First-principles data

formula; space group; case; theory; remark; result
ordered CdS0.6Se0.2Te0.2; No. 44; (010) facet, film 8.5 angstroms in thickness; HISS; -; calculated band-gap energy 2.1 eV
In2Al3P2As3; Imm2; neutral Al-on-P antisite (next to 4 Al), 30-atom cell, from the pure elements; MACE-MPA-0 (machine-learned potential); -; energy of formation 2.7 eV
I1 Sc1 Te1; -; Bi incorporated on the Te sublattice (Bi_Te) in a sheet, 1-in-12 replacement; DFT-LDA; doubtful; workfunction 5.5 eV
ZnSiO3; Amm2; -; sX-LDA; -; calculated band-gap energy 4.8 eV
CdI2 (cadmium iodide); No. 166; sheet, 1L nanosheet; DFT-LDA; -; EA 3.9 eV
C2 N1 Te3 Y6; No. 12; (010) facet, film 5.6 angstroms in thickness; HSE; doubtful: it includes the strain energy of another functional's geometry; surface energy σ 1.4 J/m²
ordered In0.25Al0.75P0.25As0.75; No. 156; -; HISS; -; "calculated widest DOS gap near the Fermi level EF 2.011 eV; calculated energy separation between the highest filled and lowest empty states 2.011 eV"
Sc10Sb3As5Se2; Pm; -; GGA-PBEsol; -; calculated band-gap energy 0.0 eV
La-Rh-Sn compound LaRh4Sn6; No. 121; (001) facet, film 9.6 angstroms in thickness; HSE; -; workfunction 4.5 eV
Ba6 N6 O1 Ru2; No. 148; -; HISS; -; magnetic moment per atom 0.3 Bohr magnetons per atom
Be1 Ge1 N2; No. 33; (010) facet, film 5.9 angstroms in thickness; r²SCAN; -; ionisation energy 6.3 eV
CoNiInSb (cobalt nickel indium antimonide); No. 51; -; AM05; -; "density of states within about 0.4 eV of the Fermi energy 0.724 states/eV per atom; spin polarization near the Fermi level -31.47 %; maximum site-projected spin moment 0.839 Bohr magnetons"